Compound & Symmetry & Functional & Result \\
\hline
BaS2 & C2/c & r2SCAN+rVV10, quasi-harmonic to first order & αV/3 at room temperature (r2SCAN) 13.1 ×10⁻⁶ K⁻¹; mean linear CTE (300–1000 K, r2SCAN) 13.6 ×10⁻⁶ K⁻¹; thermodynamic Gruneisen parameter γth at room temperature from the r2SCAN meta-GGA 1.17 \\
PaPt3 & P63/mmc & r2SCAN & cell volume per atom 18.0 Å3/atom \\